First-principles data

Task: estimate the CHGNet 0.3.0 (machine-learned potential) result for the (111) surface of L12 PdNi3 (Pm-3m) (8.4 Å film).
Answer: surface energy γ 1.39 J/m^2

Task: estimate the WC result for the (111) surface of Au (Fm-3m) (14.4 Å film) (remark: doubtful: it includes the strain energy of another functional's geometry).
Answer: surface energy γ 1.05 J/m^2
Experimentally, Au (fcc, Fm-3m) has a mean surface energy of 1.4 J/m².

Task: estimate the MACE-MPA-0 (machine-learned potential) result for an ordered ScTa<sub>0.5</sub>Nb<sub>0.5</sub>O<sub>4</sub>(010) slab (Cmmm, No. 65) (6.9 Å film).
Answer: surface energy γ 0.40 J/m^2

Q: What does r2SCAN+SOC give for an Al<sub>3</sub>N<sub>2</sub>As(100) slab (Imm2, No. 44) (9.9 Å film) (remark: doubtful: it includes the strain energy of another functional's geometry)?
A: The surface energy γ is 0.93 J/m^2.

Task: estimate the PET-MAD-S 1.6 (machine-learned potential) result for an Au<sub>4</sub>Ag(001) slab (C2/m, No. 12) (18.4 Å film).
Answer: surface energy γ 1.01 J/m^2

Q: What does r2SCAN meta-GGA give for a Ta<sub>2</sub>Nb<sub>2</sub>C<sub>3</sub>(11-20) slab (R3m, No. 160) (7.8 Å film) (remark: doubtful: it includes the strain energy of another functional's geometry)?
A: The surface energy γ is 3.47 J/m^2.

Task: estimate the optB88-vdW result for a LiRuGa<sub>2</sub>(110) slab (Fm-3m, No. 225) (8.6 Å film) (remark: doubtful: it includes the strain energy of another functional's geometry).
Answer: surface energy γ 1.04 J/m^2

Q: What does r2SCAN meta-GGA give for a Cs<sub>2</sub>SiF<sub>6</sub>(110) slab (Fm-3m, No. 225) (9.4 Å film)?
A: The surface energy γ is 0.19 J/m^2.

Q: What does DFT (PBE) give for an ordered In<sub>0.25</sub>Ga<sub>0.75</sub>As(010) slab (Cm, No. 8) (8.2 Å film) (remark: doubtful: it includes the strain energy of another functional's geometry)?
A: The surface energy γ is 0.43 J/m^2.

Task: estimate the DFT (PBEsol) result for a TaC(11-20) slab (P6<sub>3</sub>/mmc, No. 194) (5.6 Å film) (remark: doubtful: it includes the strain energy of another functional's geometry).
Answer: surface energy γ 2.59 J/m^2
Experiment gives TaC (phase not stated) a mean surface energy of 1.29 J/m² (1373 K).

Q: What does PET-OMat-S (machine-learned potential) give for an ordered Cd<sub>0.2</sub>Hg<sub>0.4</sub>Zn<sub>0.4</sub>Te(010) slab (Imm2, No. 44) (6.7 Å film)?
A: The surface energy γ is 0.18 J/m^2.

Q: What does EAM (force field) give for a TiCuAl<sub>2</sub>(100) slab (Imm2, No. 44) (5.5 Å film)?
A: The surface energy γ is 1.36 J/m^2.

Q: What does r2SCAN meta-GGA give for the (001) surface of BaCeO3 (Pnma) (12.4 Å film)?
A: The surface energy γ is 0.93 J/m^2.

Q: What does DFT (PBEsol) give for the (010) surface of TiSi (Cmmm) (16.8 Å film) (remark: doubtful: it includes the strain energy of another functional's geometry)?
A: The surface energy γ is 1.49 J/m^2.

Q: What does DFT-LDA give for a HfSiC<sub>2</sub>(11-20) slab (P3m1, No. 156) (5.0 Å film)?
A: The surface energy γ is 2.01 J/m^2.

Task: estimate the rev-vdW-DF2 result for an ordered Al<sub>0.75</sub>In<sub>0.25</sub>As<sub>0.25</sub>Sb<sub>0.75</sub>(11-20) slab (R3m, No. 160) (17.3 Å film) (remark: doubtful: it includes the strain energy of another functional's geometry).
Answer: surface energy γ 0.91 J/m^2